Within DFT-r2SCAN, Au₆Pd₆Y in Immm is found to have a states at the Fermi level of 0.44 per eV per atom.

Within DFT-r2SCAN, Ba3Bi2ThO9 in P-3m1 is found to have an interband ε2 (3 eV) of 2.0 and an interband ε2 (5 eV) of 1.5.

Fe₂Pr₂O₃Se₂ in I4/mmm was studied in r2SCAN shifted to the HSE06 gap, where its refractive index at long wavelengths equals 2.33, its electronic permittivity equals 5.45, its refractive index at 589 nm equals 2.43, its birefringence at long wavelengths equals 0.155, its birefringence at 589 nm equals 0.199 and its Abbe number equals 18.

zinc sulfide in P3m1 was studied in r2SCAN + SOC, where its valence spin splitting equals 0.00 meV and its conduction spin splitting equals 0.00 meV.

Within r2SCAN+U+rVV10, AlCoRbCl₆ in C2 is found to have a hole mass (along b) of 4.1 m_e and a hole mass (along a) of 7.4 m_e.

Pu₃YBa₄O₁₂ in P1̄ was studied in r2SCAN+U, where its net spin moment (with spin-orbit coupling) equals 2.83 μB per formula unit.

FeIr2 in I41/amd was studied in DFT-r2SCAN, where its sizes of spin moments (with spin-orbit coupling, Fe) equals 3.15 μB.

Within DFT-r2SCAN, Ag₆Mg₆La in Immm is found to have an interband ε2 (0.5 eV) of 166, an interband ε2 (0.75 eV) of 84, an interband ε2 (1 eV) of 41, an interband ε2 (1.25 eV) of 22, an interband ε2 (1.5 eV) of 15 and an interband ε2 (2 eV) of 9.1.